Simulation summary

LiMnTiF6 (P321) by r2SCAN+U → Mn 3d electron count per atom (filled states) 5.1, centre of gravity of the occupied Mn 3d states with respect to the top of the valence band -3.07 eV, Ti 3d electron count per atom (filled states) 1.9, centre of gravity of the occupied Ti 3d states with respect to the top of the valence band -3.52 eV, F 2p electron count per atom (filled states) 5.7, centre of gravity of the occupied F 2p states with respect to the top of the valence band -5.78 eV
CrTiS3 (R-3) by DFT-r2SCAN → Cr 3d electron count per atom (filled states) 4.7, occupied Cr 3d band center relative to the Fermi level -3.00 eV, Ti 3d electron count per atom (filled states) 2.7, occupied Ti 3d band center relative to the Fermi level -3.12 eV, S 3p electron count per atom (filled states) 4.7, occupied S 3p band center relative to the Fermi level -3.95 eV
Hf6RhSe2 (P-62m) by DFT-r2SCAN → Hf 5d electron count per atom (filled states) 3.1, occupied Hf 5d band center relative to the Fermi level -2.38 eV, Rh 4d electron count per atom (filled states) 8.1, occupied Rh 4d band center relative to the Fermi level -3.75 eV, Se 4p electron count per atom (filled states) 4.3, occupied Se 4p band center relative to the Fermi level -6.01 eV
BaMgAgGe2 (I-4m2) by DFT-r2SCAN → Ba 5p electron count per atom (filled states) 6.0, occupied Ba 5p band center relative to the Fermi level -13.47 eV, Ag 4d electron count per atom (filled states) 9.8, occupied Ag 4d band center relative to the Fermi level -4.89 eV, Ge 4s electron count per atom (filled states) 1.6, occupied Ge 4s band center relative to the Fermi level -8.36 eV
Hf2Zn2Ga (Cmmm) by DFT-r2SCAN → Ga 4p electron count per atom (filled states) 2.6, occupied Ga 4p band center relative to the Fermi level -2.93 eV
Sc2Rh5Sn (Pbam) by DFT-r2SCAN → Sc 3d electron count per atom (filled states) 1.8, occupied Sc 3d band center relative to the Fermi level -2.40 eV, Rh 4d electron count per atom (filled states) 8.4, occupied Rh 4d band center relative to the Fermi level -2.34 eV, Sn 5s electron count per atom (filled states) 1.3, occupied Sn 5s band center relative to the Fermi level -8.39 eV
Sr2Pt4InAs3 (P-4m2) by DFT-r2SCAN → Pt 5d electron count per atom (filled states) 9.0, occupied Pt 5d band center relative to the Fermi level -3.49 eV, In 5s electron count per atom (filled states) 1.3, occupied In 5s band center relative to the Fermi level -6.04 eV, In 5p electron count per atom (filled states) 2.1, occupied In 5p band center relative to the Fermi level -3.52 eV
TbCo4B (P6/mmm) by DFT-r2SCAN → Tb 5d electron count per atom (filled states) 2.4, occupied Tb 5d band center relative to the Fermi level -2.89 eV, Co 3d electron count per atom (filled states) 7.8, occupied Co 3d band center relative to the Fermi level -2.47 eV, B 2p electron count per atom (filled states) 2.7, occupied B 2p band center relative to the Fermi level -4.19 eV